Calculated properties

Calculations on F on O's site next to interstitial H in HfZrO4 [Pc] (on the O site with 1 Hf + 2 Zr neighbours at a mean 2.11 Å, net spin 1 μB at charge -1 and 0 μB at charge -2) with HSE06 (remark: one charge is never the lowest (negative U); one vibration describes it poorly; from an extrapolated curve; such values missed their lab check) yield a mean number of phonons emitted (Huang–Rhys factor) on relaxing in charge state -2 from the charge -1 geometry of 70.

Calculations on B at an interstitial site in α-quartz silicon(IV) oxide [P3221] (net spin 1 μB at charge 0 and 0 μB at charge -1, in a metastable form at charge -1) with r2SCAN (remark: one charge is never the lowest (negative U); a lower electronic state was found; one vibration describes it poorly; such values missed their lab check) yield a mean number of phonons emitted (Huang–Rhys factor) on relaxing in charge state 0 from the charge -1 geometry of 86, an accepting-mode phonon energy ħΩ for charge state 0, along the 0/-1 configuration coordinate of 24 meV, a mean number of phonons emitted (Huang–Rhys factor) on relaxing in charge state -1 from the charge 0 geometry of 49, an accepting-mode phonon energy ħΩ for charge state -1, along the 0/-1 configuration coordinate of 39 meV and a PL FWHM (0 K, hole capture, initial charge -1) of 0.63 eV.

Calculations on S replacing O in alpha-quartz germanium(IV) oxide [P3121] (net spin 0 μB at charge +2 and 1 μB at charge +1, in a metastable form at charge +2) with HSE06 (remark: the same atoms are lower as another defect; a lower electronic state was found; one vibration describes it poorly; such values missed their lab check) yield a mean number of phonons emitted (Huang–Rhys factor) on relaxing in charge state +2 from the charge +1 geometry of 67, an accepting-mode phonon energy ħΩ for charge state +2, along the +2/+1 configuration coordinate of 34 meV, a mean number of phonons emitted (Huang–Rhys factor) on relaxing in charge state +1 from the charge +2 geometry of 180 and an accepting-mode phonon energy ħΩ for charge state +1, along the +2/+1 configuration coordinate of 16 meV.

With HSE06, we obtain for N replacing O in θ-aluminum(III) oxide (on the O site with 3 Al neighbours at a mean 1.83 Å, net spin 0 μB at charge +3 and 1 μB at charge +2) (remark: it has rearranged away from the named sites; the same atoms are lower as another defect; a lower electronic state was found; one vibration describes it poorly; such values missed their lab check) a mean number of phonons emitted (Huang–Rhys factor) on relaxing in charge state +3 from the charge +2 geometry of 24, an accepting-mode phonon energy ħΩ for charge state +3, along the +3/+2 configuration coordinate of 74 meV, a mean number of phonons emitted (Huang–Rhys factor) on relaxing in charge state +2 from the charge +3 geometry of 88 and an accepting-mode phonon energy ħΩ for charge state +2, along the +3/+2 configuration coordinate of 57 meV.

With HISS, we obtain for a defect pair of Zn replacing Al and H at an interstitial site in wurtzite aluminium nitride (net spin 0 μB at charge 0 and 1 μB at charge -1, in a metastable form at charge 0) (remark: one charge is never the lowest (negative U); one vibration describes it poorly; from an extrapolated curve; such values missed their lab check) a mean number of phonons emitted (Huang–Rhys factor) on relaxing in charge state -1 from the charge 0 geometry of 110.